crystal	method	remark	result
64.4SiO2–13Li2O–22.6ZrO2 glass (mol%)	r²SCAN+rVV10	a learned potential made the glass	density 2.993 g/cm³; Young's modulus 79.1 GPa; mean coordination of the cations 4.35; mean bond length 1.831 Å; formation energy -3.04 eV/atom
60.1HfO2–25.9TiO2–10.4SiO2–3.6Ta2O5 glass (mol%)	r²SCAN+rVV10	a learned potential made the glass	density 7.412 g/cm³; Young's modulus 132 GPa; mean coordination of the cations 5.95; mean bond length 2.028 Å; formation energy -3.48 eV/atom
amorphous Al39La33Hf21Si7 oxide	r²SCAN+rVV10	a learned potential made the glass	density 5.743 g/cm³; Young's modulus 98.9 GPa; mean coordination of the cations 5.70; mean bond length 2.162 Å; formation energy -3.51 eV/atom
Si0.61La0.23Al0.16O0.884N0.614 glass	r²SCAN+rVV10	a learned potential made the glass	density 3.892 g/cm³; Young's modulus 127 GPa; mean coordination of the cations 4.75; mean bond length 2.017 Å; formation energy -2.40 eV/atom
As40S49.8Se10.2 glass	a learned potential	-	density 3.202 g/cm³; number density 35.72 atoms/nm³; mean coordination 2.404
88.3SiO2–11.7Sc2O3 glass (mol%)	a learned potential	-	density 2.425 g/cm³; number density 68.25 atoms/nm³; mean coordination of the cations 4.247
91.3SiO2–5.4Al2O3–3.3B2O3 glass (mol%)	r²SCAN+rVV10	a learned potential made the glass	density 2.235 g/cm³; Young's modulus 66.9 GPa; mean coordination of the cations 3.94; mean bond length 1.616 Å; formation energy -2.96 eV/atom
81.8Al2O3–18.2HfO2 glass (mol%)	r²SCAN+rVV10	a learned potential made the glass	density 4.024 g/cm³; Young's modulus 163 GPa; mean coordination of the cations 4.81; mean bond length 1.852 Å; formation energy -3.29 eV/atom
57SnO2–35ZnO–8WO3 glass (mol%)	r²SCAN+rVV10	a learned potential made the glass	density 6.409 g/cm³; Young's modulus 112 GPa; mean coordination of the cations 5.32; mean bond length 2.028 Å; formation energy -1.76 eV/atom
amorphous Al63Zr37 oxide	r²SCAN+rVV10	a learned potential made the glass	density 4.220 g/cm³; Young's modulus 151 GPa; mean coordination of the cations 5.33; mean bond length 1.955 Å; formation energy -3.39 eV/atom
amorphous Hf75Ti16Sr9 oxide	r²SCAN+rVV10	a learned potential made the glass	density 8.168 g/cm³; Young's modulus 131 GPa; mean coordination of the cations 6.33; mean bond length 2.132 Å; formation energy -3.64 eV/atom
27.8Ga2O3-49.6ZnO-22.6In2O3 glass (mol%)	r²SCAN+rVV10	a learned potential made the glass	density 5.840 g/cm³; Young's modulus 105 GPa; mean coordination of the cations 4.73; mean bond length 2.008 Å; formation energy -1.80 eV/atom
Si0.67Al0.24Y0.09O1.289N0.364 glass	r²SCAN+rVV10	a learned potential made the glass	density 2.902 g/cm³; Young's modulus 113 GPa; mean coordination of the cations 4.22; mean bond length 1.781 Å; formation energy -2.61 eV/atom
45.5In2O3–48.5ZnO–6.1Al2O3 glass (mol%)	r²SCAN+rVV10	a learned potential made the glass	density 6.221 g/cm³; Young's modulus 101 GPa; mean coordination of the cations 5.05; mean bond length 2.087 Å; formation energy -1.82 eV/atom
55Y2O3–45SiO2 glass (mol%)	r²SCAN+rVV10	a learned potential made the glass	density 4.548 g/cm³; Young's modulus 107 GPa; mean coordination of the cations 5.84; mean bond length 2.177 Å; formation energy -3.62 eV/atom
52.7Ta2O5–30.5HfO2–16.8SiO2 glass (mol%)	r²SCAN+rVV10	a learned potential made the glass	density 7.432 g/cm³; Young's modulus 103 GPa; mean coordination of the cations 5.62; mean bond length 1.969 Å; formation energy -3.13 eV/atom
amorphous Si54Ba34Al12 oxide	r²SCAN+rVV10	a learned potential made the glass	density 3.721 g/cm³; Young's modulus 59.6 GPa; mean coordination of the cations 5.25; mean bond length 2.230 Å; formation energy -3.17 eV/atom
57.6Y2O3–30.5TiO2–11.9La2O3 glass (mol%)	r²SCAN+rVV10	a learned potential made the glass	density 5.136 g/cm³; Young's modulus 105 GPa; mean coordination of the cations 6.16; mean bond length 2.266 Å; formation energy -3.74 eV/atom
Al0.93Si0.07O0.784N0.501 glass	r²SCAN+rVV10	a learned potential made the glass	density 3.064 g/cm³; Young's modulus 193 GPa; mean coordination of the cations 4.22; mean bond length 1.830 Å; formation energy -2.41 eV/atom
35.8HfO2–17.9Ta2O5–31.8TiO2–14.6La2O3 glass (mol%)	r²SCAN+rVV10	a learned potential made the glass	density 7.121 g/cm³; Young's modulus 117 GPa; mean coordination of the cations 6.24; mean bond length 2.142 Å; formation energy -3.48 eV/atom
47La2O3–34.8SiO2–13.6HfO2–4.5Al2O3 glass (mol%)	r²SCAN+rVV10	a learned potential made the glass	density 5.647 g/cm³; Young's modulus 84.9 GPa; mean coordination of the cations 6.03; mean bond length 2.305 Å; formation energy -3.58 eV/atom
amorphous Ge31Sb7Se62	r²SCAN+rVV10	a learned potential made the glass	density 4.413 g/cm³; Young's modulus 17.6 GPa; mean coordination 2.69; mean bond length 2.432 Å; formation energy -0.191 eV/atom
29In2O3–32.3SnO2–24.5ZrO2–14.2MgO glass (mol%)	r²SCAN+rVV10	a learned potential made the glass	density 6.154 g/cm³; Young's modulus 111 GPa; mean coordination of the cations 5.71; mean bond length 2.116 Å; formation energy -2.25 eV/atom
amorphous Sb31Se57S6Te6	r²SCAN+rVV10	a learned potential made the glass	density 5.027 g/cm³; Young's modulus 19.8 GPa; mean bond length 2.615 Å; formation energy -0.115 eV/atom
amorphous Al62Hf24Sc14 oxide	r²SCAN+rVV10	a learned potential made the glass	density 5.117 g/cm³; Young's modulus 145 GPa; mean coordination of the cations 5.14; mean bond length 1.941 Å; formation energy -3.43 eV/atom
amorphous W40Pb22Te38 oxide	r²SCAN+rVV10	a learned potential made the glass	density 6.542 g/cm³; Young's modulus 39.5 GPa; mean coordination of the cations 5.01; mean bond length 2.092 Å; formation energy -1.74 eV/atom
Ge15As9Se50Te26 glass	r²SCAN+rVV10	a learned potential made the glass	density 4.666 g/cm³; Young's modulus 16.0 GPa; mean coordination 2.42; mean bond length 2.485 Å; formation energy -0.0605 eV/atom
22.7In2O3–36.8SnO2–27SiO2–13.5ZnO glass (mol%)	r²SCAN+rVV10	a learned potential made the glass	density 5.707 g/cm³; Young's modulus 102 GPa; mean coordination of the cations 5.22; mean bond length 2.023 Å; formation energy -2.02 eV/atom
Hf0.73Zr0.27O1.742N0.172 glass	r²SCAN+rVV10	a learned potential made the glass	density 8.660 g/cm³; Young's modulus 163 GPa; mean coordination of the cations 6.44; mean bond length 2.122 Å; formation energy -3.52 eV/atom
40.8HfO2–19.7Al2O3–27.6SiO2–11.8Y2O3 glass (mol%)	r²SCAN+rVV10	a learned potential made the glass	density 5.452 g/cm³; Young's modulus 110 GPa; mean coordination of the cations 5.25; mean bond length 1.993 Å; formation energy -3.44 eV/atom
Si0.89Y0.11O0.176N1.179 glass	r²SCAN+rVV10	a learned potential made the glass	density 3.249 g/cm³; Young's modulus 206 GPa; mean coordination of the cations 4.22; mean bond length 1.832 Å; formation energy -1.40 eV/atom
non-crystalline Fe76P18Si6	r²SCAN	a learned potential made the glass	density 6.975 g/cm³; mean coordination 12.0; mean bond length 2.551 Å; formation energy -0.128 eV/atom